Formula & Space group & Method & Result \\
\hline
NiSc$_{3}$Si$_{3}$ & C2/m & DFT (r2SCAN) & net magnetic moment μ 0.00 μB/atom \\
Y$_{2}$CTe & P6$_{3}$/mmc & r2SCAN, harmonic & min ω$_{opt}$(Γ) (r2SCAN, < 0 if imaginary) 67 cm⁻¹; r2SCAN maximum zone-center phonon frequency without the nonanalytic correction 486 cm⁻¹; r2SCAN frequency of the softest cell-doubling mode (imaginary shown as negative) 39 cm⁻¹; wavenumber of the largest imaginary mode at the r²SCAN level (written as negative, 0 if absent) 0 cm⁻¹; maximum phonon frequency (r2SCAN) 486 cm⁻¹; centre of gravity of the r²SCAN vibrational density of states 190 cm⁻¹ \\
MoTi$_{3}$B$_{4}$ & Amm2 & DFT (r2SCAN) & ΔE$_{f}$ -0.88 eV/atom \\
NiMg$_{2}$Sc$_{2}$ & I4/mmm & DFT (r2SCAN) & average volume per atom 20.0 Å^3/atom \\
Mg$_{3}$BN$_{3}$ & P6$_{3}$/mmc & diffusion Monte Carlo on cohesion (with LDA's fixed nodes) & diffusion Monte Carlo cohesive energy 4.65 eV/atom \\
In$_{2}$GeTe$_{4}$ & I$\bar{4}$ & hybrid DFT (HSE06) & theoretical E$_{g}$ 1.06 eV \\
ordered AlSb$_{0.5}$P$_{0.5}$ & P$\bar{4}$m2 & hybrid DFT (HSE06) & theoretical E$_{g}$ 1.24 eV \\
L12 GaFe$_{3}$ & - & DFT (r2SCAN) & shear modulus 60 GPa; Young's modulus of elasticity 161 GPa \\
W3Mn3B4 & Amm2 & DFT (r2SCAN) & net magnetic moment μ 0.00 μB/atom \\
pyrochlore Zr$_{2}$Gd$_{2}$O$_{7}$ & - & DFT (r2SCAN) & calculated density 6.85 g/cc; formation energy with respect to competing phases 19 meV per atom; cohesive energy per atom 7.32 eV/atom \\
AlK$_{3}$H$_{6}$ & P2$_{1}$/c & the RPA on a reaction (on r2SCAN's orbitals) & ΔE$_{RPA}$ for H$_{2}$ evolution 0.84 eV per molecule \\
AlCu$_{4}$Ti & Cmmm & DFT (r2SCAN) & average volume per atom 12.7 Å^3/atom \\
ordered Hf$_{0.75}$Zr$_{0.25}$N & Pm$\bar{3}$m & DFT (r2SCAN) & calculated density 12.11 g/cc; formation energy with respect to competing phases 51 meV per atom; cohesive energy per atom 7.38 eV/atom; N(E$_{F}$) 0.31 per eV per atom \\
Al$_{2}$GeTe(102) surface & I$\bar{4}$2d & DFT (r2SCAN) & surface formation energy 0.72 J/m^2 \\
ullmannite-type PdSbTe & - & r2SCAN, from the Fermi surface & directionally averaged Drude plasma energy 3.71 eV \\
Sc$_{2}$GeS & R$\bar{3}$m & DFT (r2SCAN) & average volume per atom 19.5 Å^3/atom \\
Fe$_{2}$MnB$_{4}$(105) surface & Immm & DFT (PBEsol) & work function 5.14 eV \\
PuCdO$_{4}$(010) surface & Cmmm & DFT (r2SCAN) & E$_{vac}$ − E$_{VBM}$ 6.26 eV \\
Ag2CdSiTe3Se & Cm & r2SCAN+rVV10 & net magnetic moment μ 0.00 μB/atom \\
Be$_{2}$Ge$_{2}$As$_{3}$P & C2 & hybrid DFT (HSE06) & theoretical min. direct gap 1.71 eV \\
Al$_{2}$Zr$_{3}$N & P4$_{1}$32 & DFT (r2SCAN) & B$_{0}$ 149 GPa \\
CaLiSb & Pnma & DFT (r2SCAN) & net magnetic moment μ 0.00 μB/atom \\
SnMnF$_{4}$ & P$\bar{1}$ & derived from the RPA on the spins' coupling (on r2SCAN+U's orbitals) & E$_{FM}$ − E$_{AFM}$ for the lowest antiparallel configuration (RPA) 9 meV per magnetic atom \\
Ga$_{3}$Ti$_{5}$ & P6$_{3}$/mcm & DFT (r2SCAN) & calculated density 5.66 g/cc; formation energy with respect to competing phases 26 meV per atom; cohesive energy per atom 4.47 eV/atom; N(E$_{F}$) 0.47 per eV per atom \\